Computed values

tetragonal SrMn2C2 [I4/mmm] | optB88-vdW (remark: doubtful: it relaxed to a cell whose proportions differ from the given one's by over 8%) | cell volume per atom: 13 A^3/atom
tetragonal LiSbTe2 [P4mm] | BEEF-vdW | ΔH_f: -0.4 eV atom⁻¹
rhombohedral KLi2Sb [R3m] | M08-HX | theoretical electronic band gap: 2.3 eV
tetragonal ScInAl2N4 [I-4] | r²SCAN | electron effective mass: 0.32 m0
orthorhombic Rb2TeS2 [Cmc21] | r²SCAN | longest center-to-vertex distance in the Rb coordination polyhedron: 3.979 angstrom
zinc-blende ZnS [F-43m], +2% biaxial strain in the (110) plane, other dimensions held | r²SCAN | average distance from each atom to its closest neighbor: 2.358 angstrom | d_min(S–first shell): 2.358 angstrom | longest center-to-vertex distance in the S coordination polyhedron: 2.370 angstrom
alpha-SnS, (001)-plane biaxial strain: -1.5% | SCAN+rVV10 | theoretical electronic band gap: 1.0 eV [measured: unstrained SnS (Pnma): band gap = 1.08 eV (300 K, optical absorption)]
Au8Sn [I4/mmm] | r²SCAN+rVV10 (remark: doubtful) | N(E) within ~0.2 eV of E_F: 0.266 states/eV per atom
rhombohedral MgZnSe2 [R3m], (0001)-plane biaxial strain: -3.6% | SevenNet-l3i5 (machine-learned potential) | strain energy E_s: 18.50 meV per atom | mean in-plane stress σ_∥ (positive = tensile): -3.410 GPa
hexagonal ZrO [P-62m] | LDA | N(E) within ~0.4 eV of E_F: 0.119 states/eV per atom
monoclinic ScPdAu4 [C2/m] | PBEsol | aggregate compressional wave velocity V_P: 3.812 km/s | v_t (polycrystal): 1.724 km/s | Debye temperature (elastic): 226.1 K
monoclinic In3AlS6 [Cm] | rVV10 | lowest zone-center optical phonon frequency (negative if imaginary): -42.51 cm-1